Within HSE06 hybrid DFT, a pair made of a Sn substitutional on Zn and a N substitutional on O (Sn_Zn–N_O) in ZnO is found to have a binding energy (positive if they attract) (N_O(-1) + Sn_Zn(+2) → N_O–Sn_Zn(+1)) of 1.93 eV.
An Al substitutional on Si (Al_Si) in BaY2Si2O7F2 (P-1, triclinic) (site 2i at 0.27 0.93 0.22, in the growth that favours it most) was studied in r2SCAN with HSE06 band edges (remark: further charges may be stable), where its formation energy with Fermi level in mid gap equals -0.24 eV.
Within r2SCAN+rVV10, TlScP2S7 (C2, monoclinic) is found to have a formation energy of -0.79 eV/atom.
Within r2SCAN meta-GGA, orthorhombic MnCoSi(100) (outermost layer Mn, subsurface Co) is found to have a tensile surface stress averaged over directions of -1.0 N/m.
Within r2SCAN meta-GGA, YPdGa2(010) (Cmcm, orthorhombic) (outermost layer Y, subsurface 2 Ga) is found to have an outer atoms move out from slab middle (Y) of -0.10 Å.
A pair made of a Hf substitutional on Al and a Ca substitutional on Al (Hf_Al–Ca_Al) in AlN was studied in PBE0, where its transition level above valence band (+2/+1) equals 0.54 eV, its transition level above valence band (+1/0) equals 1.00 eV and its transition level above valence band (0/-1) equals 5.72 eV.
Within r2SCAN+rVV10, a self-trapped hole polaron in SnHPO4 (P21/c, monoclinic) is found to have a trapping energy of 0.87 eV, a level above valence band of 2.42 eV, a distortion energy of 1.55 eV and a hopping barrier of 0.39 eV.
Within r2SCAN meta-GGA, BaGe2O5(133) (Cmce, orthorhombic) (outermost layer 2 O (out of Ba2O10), subsurface Ba2O8 (out of Ba2O10) and 4 Ge, from the bulk band edges) is found to have an ionization potential of 6.98 eV.
Within HSE06 hybrid DFT, hexagonal Y2O2S(01-11) (P-3m1, trigonal) (outermost layer O, subsurface Y, from the bulk band edges) is found to have an electron affinity of 1.89 eV.
Within HSE06 hybrid DFT, C on Si's site next to interstitial F in zinc-blende SiGe (F-43m) (an ordered alloy) (remark: C_Si–F_i(+1) can rearrange into a lower defect) is found to have a net spin moment (charge +1) of 0 μB.
An O vacancy (V_O) in BiO(IO3) (Pca21, orthorhombic) (site 4a at 0.12 0.22 0.39, in equilibrium with the phases into which the crystal would decompose) was studied in r2SCAN+rVV10 with HSE06 band edges (remark: further charges may be stable), where its formation energy with Fermi level at valence band top (charge +2) equals -1.54 eV, its formation energy with Fermi level at valence band top (charge +1) equals 0.21 eV and its formation energy with Fermi level at valence band top (charge 0) equals 1.47 eV.
CuTaO3(11-1) (C2/m, monoclinic) (outermost layer Cu, subsurface O, from the bulk band edges) was studied in HSE06 hybrid DFT, where its ionization potential equals 6.58 eV.
Within r2SCAN+rVV10 with HSE06 band edges, a Cl substitutional on O (Cl_O) in WOF4 (I4, tetragonal) (remark: further charges may be stable) is found to have an emission width at 300 K (hole capture at charge 0) of 0.63 eV.
Within HSE06 hybrid DFT, a pair made of H at an interstitial site and H at an interstitial site (H_i–H_i) in polar orthorhombic HfO2 (Pca21, orthorhombic) (remark: shallow levels aren't counted) is found to have a highest stable charge of 2 e and a lowest stable charge of -2 e.
Sr3Ga2P4(001) (C2/c, monoclinic) (outermost layer half a layer of Sr, subsurface GaP) was studied in r2SCAN meta-GGA, where its mean surface energy equals 0.66 J/m², its filled surface states above valence top equals 0.21 eV and its mean tensile surface stress averaged over directions equals 0.2 N/m.
Sr2Hf3O8(31-1) (C2/m, monoclinic) (outermost layer 2 O, subsurface Hf) was studied in r2SCAN meta-GGA, where its surface energy equals 0.90 J/m2.
Ga on Zn's site next to a vacancy of Zn in InGaZnO4 (P2/m) (an ordered alloy) was studied in r2SCAN meta-GGA (remark: the host may rearrange around Ga_Zn–v_Zn(+2); a lower state of Ga_Zn–v_Zn(+2) may be missing), where its transition level above valence band (+2/-1) equals -0.05 eV.
A Cl substitutional on O (Cl_O) in X1-La2SiO5 (site 4e at 0.11 0.13 0.95) was studied in r2SCAN with HSE06 band edges, where its unpaired electrons (charge +1) equals 0.00 and its unpaired electrons (charge 0) equals 1.
CuMg2AlSe4 (I-42m, tetragonal) was studied in r2SCAN meta-GGA, where its formation energy equals -1.09 eV/atom.
brownmillerite Sr2Fe2O5(110) (Ima2, orthorhombic) (outermost layer half a layer of Fe, subsurface SrO) was studied in r2SCAN+U, where its empty surface states below conduction bottom equals 1.19 eV and its tensile surface stress averaged over directions equals -0.2 N/m.
Within r2SCAN meta-GGA, the (11-20) surface of Al7S10 (R32) (ending in 2 S over 2 Al and, on the other side, ending in S over 2 S) is found to have a mean surface energy of 0.30 J/m², a filled surface states above valence top of 0.17 eV, an empty surface states below conduction bottom of 0.84 eV and a mean tensile surface stress averaged over directions of -0.2 N/m.
Within r2SCAN+U, the (010) surface of AgNiF3 (Cmcm) (ending in Ag over 2 F) is found to have a moment within spheres of topmost atoms (Ni) of 1.72 μB.
SrTa2O6(100) (Pnma, orthorhombic) (outermost layer 2 O, subsurface Sr, from the bulk band edges) was studied in r2SCAN meta-GGA, where its ionization potential equals 6.92 eV.
Within HSE06 hybrid DFT, the (110) surface of tetragonal SrHfO3 (I4/mcm) (ending in O over Hf2O2, from the bulk band edges) is found to have an electron affinity of 0.93 eV.